Calculated properties

r²SCAN predicts that the sigma-3 [11̄0] tilt boundary joining the (552) plane of one bcc Ta grain to the (112) plane of the other (remark: may depend on the cell's size) has a shortest Ta-Ta distance of 2.59 Å.